Computed values

At the r²SCAN level, Zr4InGaC2 (space group P-6m2) shows a mean interband ε″ (800–2500 nm) of 21.
At the r²SCAN level, Cs2ZnSiO4 (space group Cmc2_1, #36) shows a computed minimum direct band gap of 4.17 eV.
According to r2SCAN+rVV10, KPbP (space group P6_3mc, #186) has a volume of 30.6 Å^3/atom.
At the r²SCAN level, the 193Ir Mössbauer spectrum of Y2NiIrSi4 (space group Amm2, #38) shows an isomer shift at Ir nuclei with respect to a metallic Ir absorber of 1.02 mm/s.
According to r²SCAN, NiRhAl2 (space group P4/mmm, #123) has a Vzz(Al) of -0.24 ×10²¹ V/m², an Al quadrupolar asymmetry parameter ηQ of 0.00, a magnitude of the Al quadrupole coupling constant of 0.867 MHz and a highest zero-field quadrupole resonance frequency of the Al nuclei of 0.260 MHz.
According to r2SCAN+rVV10, K2NaH2IO6·4H2O (space group P-1, #2) has an electron DOS effective mass of 0.82 mₑ, a 300 K effective density of conduction-band states NC of 1.9e+19 cm^-3, an energy offset of the second conduction band from the first of 0.67 eV, a hole effective mass of 25 mₑ, an effective hole mass for density of states calculations of 12 mₑ and a VB effective density of states at 300 K of 1.1e+21 cm^-3.
At the r2SCAN+rVV10 shifted to the HSE06 gap level, C10H9Cl2NO3 (space group P-1, #2) shows a threshold energy for direct absorption of 1 per micrometer of 3.14 eV, a computed E_onset − Eg of 0.04 eV, a threshold energy for direct absorption of 10 per micrometer of 3.30 eV, an α_direct at λ = 589 nm of 0.00 per μm and a theoretical maximum power conversion efficiency of a 0.5 μm thick solar cell from direct absorption of 3.0 %.
According to r²SCAN, Sr2Ag2TeSeF2 (space group P4mm, #99) has a Pugh's ratio B/G of 2.12, a vl of 3.82 km s⁻¹, a transverse acoustic velocity of 2.06 km s⁻¹, a mean sound velocity vm of 2.30 km s⁻¹, a Debye characteristic temperature of 246 K and a lower limit of lattice thermal conductivity of 0.57 W m-1 K-1.
At the r2SCAN+rVV10 shifted to the HSE06 gap level, C15H17O4P (space group P21) shows a nb(589 nm) of 1.67, a refractive index at 589 nm for light polarized at 32° to a of 1.81 and a 589 nm refractive index for polarization 21° off the c-axis of 1.84.
According to r²SCAN, La5Rh2O12 (space group C2/m, #12) has an energy separation to the next valence band of the same spin of 0.32 eV.
At the r²SCAN level, K2Li2P2O7 (space group C2/c, #15) shows a me* of 0.58 mₑ.
According to r²SCAN, KTP-type KSnO(AsO4) has an E above hull of 0.0 meV per atom, a cohesive energy of the solid of 4.43 eV/atom, a mass density of 4.18 g/cm³ and a SOC-corrected formation energy of -1.776 eV/atom.
At the r²SCAN level, ScRhIrZn (space group F-43m, #216) shows an ε1 at 633 nm of -2.8 and an ε2 at 633 nm of 17.
At the r²SCAN level, EuPt2Si2 (space group I4/mmm, #139) shows a product of resistivity and electron mean free path along the least favourable axis of 24.0 ×10⁻¹⁶ Ω m².
At the r²SCAN level, Y2Hf2Ir3 (space group R-3m) shows an elastic tensor component C11 of 231 GPa, an elastic tensor component C12 of 93.0 GPa, an elastic tensor component C13 of 84.5 GPa, an elastic tensor component C33 of 132 GPa, an elastic tensor component C44 of 76.3 GPa and an elastic tensor component C14 of 21.5 GPa.
According to r²SCAN, SrCa4Pt2 (space group P2_1/m, #11) has a Drude plasma frequency of 2.11 eV, an rms band velocity at the Fermi level of 3.42 ×10⁵ m/s, a resistivity–mean free path product (ρλ) of 41.2 ×10⁻¹⁶ Ω m², a lowest Drude plasma frequency of 2.01 eV, a maximum plasma frequency of 2.27 eV and a resistivity × MFP along the best axis of 36.3 ×10⁻¹⁶ Ω m².
According to r²SCAN, CrZr2S4 (space group C2/m, #12) has an average QTAIM atomic volume of Cr of 11.0 Å^3, an average QTAIM atomic volume of Zr of 13.1 Å^3 and an average QTAIM atomic volume of S of 24.6 Å^3.
According to r²SCAN, La4GaSn3 (space group Pmm2, #25) has a DOS at EF of 0.50 per eV per atom.
At the r²SCAN level, the 193Ir Mössbauer spectrum of YIrGaAl4 (space group P4/mmm, #123) shows an isomer shift at Ir nuclei with respect to a metallic Ir absorber of 0.72 mm/s.
At the r²SCAN level, MgNiPt2 (space group P4/mmm, #123) shows a volume of 14.1 Å^3/atom.
At the r2SCAN+rVV10 level, KMnP2Se7 (space group P1) shows an occupied Se 4p band centre relative to EF of -2.97 eV.
At the r²SCAN level, Ni3Rh2Ga8 (space group Cmmm) shows a color coordinate L* of 77, an a* value of 5, a b* of 8 and a chroma (C*ab) of 9.
According to r²SCAN, AgPuF6 (space group P-31c, #163) has an Ag magnetic moment of -0.10 μ_B and a Pu magnetic moment of 2.78 μ_B.
According to HSE, FrNiInF6 (space group Imma, #74) has a computed minimum direct band gap of 4.73 eV and a computed band gap with SOC of 4.69 eV.
At the r²SCAN level, BaAg2BiF8 (space group Pmn2_1, #31) shows a number of 4d electrons per silver atom in filled states of 9.6, an occupied Ag 4d band centre relative to EF of -2.07 eV, a number of 5p electrons per barium atom in filled states of 5.9, an occupied Ba 5p band centre relative to EF of -10.54 eV, a number of 6s electrons per bismuth atom in filled states of 1.9 and an occupied Bi 6s band centre relative to EF of -8.40 eV.
At the r²SCAN level, SrCu3O4 (space group Pm-3n, #223) shows an elastic tensor component C11 of 287 GPa, an elastic tensor component C12 of 89.5 GPa and an elastic tensor component C44 of 66.4 GPa.
According to r2SCAN+rVV10, Li2NpSn3Se6 (space group C2/m, #12) has a Np spin moment magnitude (with SOC) of 2.97 μ_B.
According to r2SCAN+U, SrLaCuSbO6 (space group Pc) has a number of 5s electrons per antimony atom in filled states of 0.7, a barycentre of the filled part of the Sb 5s band referenced to the valence band edge Ev of -7.95 eV, a number of 5p electrons per antimony atom in filled states of 1.0, a barycentre of the filled part of the Sb 5p band referenced to the valence band edge Ev of -4.58 eV, a number of 2p electrons per oxygen atom in filled states of 5.1 and a barycentre of the filled part of the O 2p band referenced to the valence band edge Ev of -2.17 eV.
According to r2SCAN+rVV10, K2LiCrSe4 (space group Fddd, #70) has a computed band gap in the semiconducting spin channel of 1.71 eV.
At the r²SCAN level, Ca4GeSb (space group C2/c, #15) shows a total magnetic moment per atom of 0.05 μ_B/atom.
At the HSE level, CsKNaF3 (space group P21/m) shows a computed band gap of 7.70 eV.
According to r²SCAN, Sr2IrSi3 (space group Fmmm) has a mean Bader charge on strontium atoms of 1.41 e, a mean Bader charge on iridium atoms of -2.08 e and a mean Bader charge on silicon atoms of -0.24 e.